{"formula": "ordered Hf0.5Zr0.5O2", "sg": "Pc, monoclinic", "case": "(Al(Hf)–Ti(Hf)) defect complex, polar orthorhombic phase, Hf and Zr in alternate (001) planes, charge 0, spin 1/2, about C1 symmetry, nucleus: Al with 6 O at 1.87 to 2.02 Å, part of the defect, 1.87 Å from the atom with the most spin", "xc": "PBEsol on HSE06 geometries", "remark": "a lower, rearranged state exists; the isotropic part lacks core polarization", "a_iso(²⁷Al) [MHz]": -25.7, "²⁷Al anisotropic hyperfine constant b (A∥ = a + 2b) [MHz]": 1.07}
{"formula": "orthorhombic Ni2Si", "sg": "Pnma, orthorhombic", "case": "In in solid solution, chemical potentials bounded by the elemental phases or spontaneous vacancy formation, competing compounds not considered", "xc": "RPBE on r2SCAN geometries", "remark": "not checked against measurements", "activation energy for interstitial diffusion at equilibrium under Ni-rich conditions, referenced to the most stable site [eV]": 6.02, "activation energy for interstitial diffusion at equilibrium under Si-rich conditions, referenced to the most stable site [eV]": 4.47}
{"formula": "amorphous Ga-Zn oxide (Ga:Zn = 2:1)", "case": "O atom (bonded to 2 Ga and 1 Zn; 3.44 Å from the defect) at an O vacancy (charge +2; the missing O was bonded to 2 Ga and 1 Zn; nearest metals Zn at 2.4 Å, Ga at 2.5 Å, Ga at 2.8 Å, Ga at 2.9 Å and Zn at 3.3 Å)", "xc": "r2SCAN meta-GGA", "remark": "not checked against measurements; a learned potential made the glass; without the cell's charged background, about 0.2 eV higher per unit of positive charge; with the core hole its sign may differ", "ΔEB(O 1s, initial state) with respect to the pristine-film O average [eV]": -0.39, "initial-state ΔBE(O 1s) vs. the same atom without the defect [eV]": -0.06}
{"formula": "short-circuited TiN(111)/Hf0.5Zr0.5O2(001)/TiN(111) capacitor with a polar Pca2_1 film and Ti-terminated electrodes", "case": "8 cation planes thick, ordered alloy, rock-salt TiN strained to fit the film, single domain, polarization counted from cubic fluorite, with Ga in place of all the outermost cations and 1/2 O removed for each outermost cation at its top interface, polarized toward the top interface", "xc": "RPBE on r2SCAN+rVV10 geometries", "remark": "not checked against measurements; an interface reacted", "out-of-plane internal field E_int in the film (positive if parallel to the polarization) [MV/cm]": 3.3}
{"formula": "H-covered InN(000-1)", "case": "reaction Mg(C5H5)2(g) + H* → MgC5H5* + C5H6(g) (exchange with a surface group; the molecule's C atom bonds to the surface group's H atom, and the rest of the molecule stays on the surface) at a surface N atom, H on three top atoms in four, 1.30 nm² cell", "xc": "r2SCAN+rVV10", "remark": "the saddle may be that of another motion", "Bader atomic charge Q(H) of the reacting atom in the transition-state structure [e]": 0.18, "Bader atomic charge Q(Mg) of the reacting atom in the transition-state structure [e]": 1.69}
{"formula": "O-site vacancy in amorphous quaternary In–Ga–Zn–O, In:Ga:Zn = 3:1:2", "case": "independent structural model 5 with 168 atoms", "xc": "HSE06 (relaxed in HSE06) + transition-state theory with r2SCAN prefactors", "remark": "a learned potential made the glass; not checked against measurements; the highest saddle's energy is only estimated", "log10 D (cm²/s) at 100 °C, q = +2": -15.6, "log10 D (cm²/s) at 200 °C, q = +2": -12.5, "log10 D (cm²/s) at 300 °C, q = +2": -10.5}
{"formula": "W-O bond breaking by OH⁻(aq) in WO3 modeled as a WO2(OH)-OWO2OH cluster", "case": "2 additional explicit water molecules, 1 M etchant, hydrolysis", "xc": "ωB97M-V/C-PCM//B3LYP-D4", "remark": "this method missed its lab check; rough, as its top isn't a saddle; the metal has fewer neighbors than in many solids, so may react far more easily than its film; the metal may hold too few waters; ωB97M-V's barriers on metals are below measured ones; forms with a further bridge, which can be much lower, were left out", "free energy of activation ΔG_act (25 °C, max. rise from reactants or any prior minimum) [kJ/mol]": 22.3, "log10 of the Eyring rate constant per bond (s⁻¹) at 25 °C and 1 M etchant": 8.9}
{"formula": "Ta", "sg": "Im-3m", "case": "randomly placed Ag atoms on Ta sites, 6.0 per 100 lattice sites", "xc": "r2SCAN on PBEsol geometries", "approximate Ta share of the projected DOS at the Fermi level [%]": 98, "approximate Ag share of the projected DOS at the Fermi level [%]": 2}
{"formula": "Cu substituting for Si at the symmetric Σ3 [1-10] tilt grain boundary with (111) boundary plane in fluorite NiSi2", "case": "site of lowest segregation energy, one solute atom per 0.88 nm²", "xc": "r2SCAN meta-GGA", "distance from the Cu solute to the nearest Ni atom [Å]": 2.40, "distance from the Cu solute to the nearest Si atom [Å]": 2.52, "Bader charge of the Cu solute [e]": 0.08, "Cu solute Voronoi volume [Å3]": 13.8}
{"formula": "surface obtained by adding 10.6 O atoms per nm² to bare W(110)", "case": "recoil ejection of W from the surface, 0 K, 0.85 nm² cell, one trajectory: W kicked outward along the normal with 17.97 eV, 10 W-W and 3 W-O bonds to the surface, 1.16 Å below the topmost atom", "xc": "r2SCAN molecular dynamics", "ΔPE at 107.4 fs [eV]": 12.21, "ΔPE at 132.34 fs [eV]": 13.35, "ΔPE at 164.15 fs [eV]": 13.75, "ΔPE at 198.2 fs [eV]": 14.54, "ΔPE at 233.77 fs [eV]": 14.03}
{"formula": "clean (2×2) adatom-reconstructed Si(111) surface, with rest atoms, after uptake of 11.7 F atoms/nm²", "case": "removal of one surface atom as SiF4(g), surface area of 1.53 nm² per cell", "xc": "RPBE//r2SCAN+rVV10", "remark": "not checked against measurements; a rebuilt layer, which a real surface needn't reach; an upper bound", "E_removal (easiest site found, any ligands from the surface) [eV]": 1.34}
{"formula": "rhombohedral Bi3SbTe6", "sg": "R-3m, rhombohedral", "case": "Mn(i) defect, ordered structure, atoms exchanged with the bulk elements", "xc": "r2SCAN+rVV10 with HSE06 band edges", "remark": "a lower state may be missing; not checked against measurements", "formation energy with the Fermi level at midgap [eV]": -0.32, "stable charge state q at midgap EF [e]": 2}
{"formula": "Si dangling bond (backed by two C and one N) with an added Cl near the nitrided SiO2/4H-SiC(11-20) interface", "case": "0.7 Å deep in the 4H-SiC, measured from interface 1", "xc": "HSE06 hybrid DFT", "remark": "one site in one model; the site was built around H, so may be tight; a lower structure may be missing; includes a wider rearrangement of the stack; not checked against measurements", "binding energy with respect to atomic Cl (positive = exothermic binding), q = 0 → 0 [eV]": 4.54, "Eb(Cl) (free-atom reference, EF = EV of 4H-SiC, positive if bound) [eV]": 3.15, "binding energy with respect to free atomic chlorine for a mid-gap Fermi level in 4H-SiC (positive means favourable) [eV]": 4.54, "Eb vs. free Cl atom (EF = Ec of 4H-SiC, > 0 if bound) [eV]": 4.16}
{"formula": "N-doped Pca2₁ ZrO2 with N substituting on 3.12% of the anion sublattice and compensating O vacancies on 1.56% of O sites", "case": "film normal (001), +2% biaxial strain, Zr32O61N2 supercell, collective polarization reversal by polar-spacer layer role swap", "xc": "r2SCAN+rVV10", "remark": "this method missed its lab check; the path passes a structure below both polar states; real films switch at far lower fields", "Ec (intrinsic, max. path slope, forward) [MV/cm]": 21.0, "intrinsic coercive field from the maximum slope of the switching path, backward [MV/cm]": 20.8}
{"formula": "Rh(cyclo[CCHCHCHCH])(cod)* dissociation on Rh(211) (yielding Rh(cod)* + cyclo[CCHCHCHCH]*)", "case": "cod: 1,5-cyclooctadiene", "xc": "harmonic transition-state theory on RPBE//rev-vdW-DF2", "remark": "an adsorbate's ring lies on the surface, and has nearly left its metal; no saddle, and the path may rise further", "log10 k_fwd (s⁻¹) at 200 °C": 7.8, "log10 k_fwd (s⁻¹) at 300 °C": 8.7, "log10 k_fwd (s⁻¹) at 400 °C": 9.4}
{"formula": "gaseous Nb(tBu)Cl4", "case": "name: (tert-butyl)tetrachloroniobium", "xc": "binary-encounter-Bethe (BEB) theory on Hartree-Fock orbitals with an ωB97M-V threshold", "remark": "not checked against measurements", "electron-impact TICS at 10 eV [Å²]": 0.0307, "electron-impact TICS at 12 eV [Å²]": 0.339, "electron-impact TICS at 15 eV [Å²]": 2.44, "electron-impact TICS at 20 eV [Å²]": 8.52, "electron-impact TICS at 30 eV [Å²]": 17.1, "electron-impact TICS at 50 eV [Å²]": 24.3}
{"formula": "a-InGaZnO (In:Ga:Zn = 1:2:1)", "case": "O atom (bonded to 1 In, 2 Ga and 1 Zn; 3.37 Å from the defect) at an O vacancy holding one H (charge -1; as H on metal; the missing O was bonded to 2 In, 1 Ga and 1 Zn; nearest metals Zn at 1.9 Å, In at 2.3 Å, In at 2.3 Å, Ga at 2.5 Å and In at 3.4 Å)", "xc": "HSE06 on r2SCAN geometries", "remark": "such values missed their lab check; a learned potential made the glass; it may ionize in a larger cell; metals trap two of the electrons, and in HSE06 such forms are almost never as stable as charge +1; the sign means little, as η is near 1", "electric quadrupole coupling constant C_Q of the O-17 nucleus [MHz]": -2.82}
{"formula": "an adlayer of atomic Ru on Al/Ru-terminated RuAl(110)", "case": "1.01 nm² cell", "xc": "r2SCAN+rVV10//rev-vdW-DF2", "remark": "not checked against measurements; lies above a mixture of thinner and denser layers in rev-vdW-DF2; the energy of spin polarization is rev-vdW-DF2's; the slab's lower magnetic state isn't used", "integral formation energy per adsorbate at 3.9 nm⁻², Ru(s) reference [eV]": 1.17}
{"formula": "gaseous OtBu", "case": "name: tert-butoxyl radical", "xc": "binary-encounter-Bethe (BEB) theory on G0W0 levels//ωB97X-D3(BJ)", "remark": "this method missed its lab check", "peak electron-impact total ionization cross section (TICS) [Å²]": 12.8}
{"formula": "GaN(0001) with H2O adsorbed on a quarter of the first-layer Ga atoms and OH on all the others", "case": "Cl atom (in Cl5Si2; bonded to Si; one of 5 alike) of the adsorbed product of the step O-H* + Si2Cl6 → O-Si(SiCl3)Cl2* + HCl (SiCl3 = trichlorosilyl), adsorption density 0.95 nm⁻²", "xc": "HSE06 ΔSCF on r2SCAN+rVV10 geometries", "remark": "its lab check passed, but had no case like this; the slab has an unscreened polarization field; the surface is metastable, as it has a lower form; the slab's own field lowers the top's lines by roughly 0.2 eV against the substrate's; the product may have lower forms", "Cl 2p3/2 BE (vs. E_vac of the adsorbate-free surface, one-point calibration to experiment) [eV]": 204.73}
{"formula": "single tin adatom at the B-type step edge, with its triangular microfacet, on hafnium (0001)", "xc": "transition-state theory on RPBE with PBEsol's prefactor", "remark": "the same calculation in r2SCAN+rVV10 missed its lab check on barriers; the program warned about an electronic state", "periphery-diffusion hopping rate per path along the foot of the step at 25 °C [s⁻¹]": 6.2e+07, "periphery-diffusion hopping rate per path along the foot of the step at 100 °C [s⁻¹]": 4.8e+08, "periphery-diffusion hopping rate per path along the foot of the step at 250 °C [s⁻¹]": 5e+09, "periphery-diffusion hopping rate per path along the foot of the step at 400 °C [s⁻¹]": 1.8e+10}
{"formula": "RuTi", "sg": "Pm-3m", "case": "Na migration by the vacancy mechanism, on Ru's site, paired with a vacancy of Ru", "xc": "PBEsol on r2SCAN geometries", "remark": "not checked against measurements", "binding energy of the solute–vacancy pair (positive values mean binding) [eV]": 0.07}
{"formula": "SiO2(101) (α-cristobalite, 4.9 single silanols/nm²)", "case": "band of the bend of CH bonded to two C and Ir (mixed with the C-C stretch of CH2 bonded to two C; the 5th highest in wavenumber of 8 such; 2 modes per cell) at the reacting site after the step O-H* + Ir(EtCp)(cod) → O-Ir(cod)* + EtCpH (cod = 1,5-cyclooctadiene), in-plane cell area of 1.6 nm²", "xc": "DFT (PBEsol)", "remark": "not checked against measurements; another conformer than in r2SCAN+rVV10; the product may have lower forms", "IIR per cell (E ⊥ surface) [km/mol]": 0.5}
{"formula": "hexagonal BN", "case": "(Be(B)–Be(B)) defect complex, at the measured lattice, charge +1, spin 3/2, about C1 symmetry, nucleus: Be with 4 N at 1.62 to 1.95 Å, part of the defect, 1.62 Å from the atom with the most spin", "xc": "DD-PBE0 on HSE06 geometries", "A_iso(⁹Be) [MHz]": 4.15, "axial hyperfine constant (A∥ − a_iso)/2 of the ⁹Be nucleus [MHz]": 0.26, "⁹Be quadrupole coupling constant [MHz]": 0.84, "atomic spin population (Voronoi partitioning) [electrons]": 0.000}